crystal & theory & remark & activation barrier relative to the adsorbed reactant [eV] \\
\hline
decomposition of the PF adsorbate to F and P adatoms on aluminum-terminated Ni$_{2}$Al$_{3}$(10$\bar{1}$1) & optB88-vdW//rev-vdW-DF2 & the same calculation in rev-vdW-DF2 missed its lab check & 0.35 \\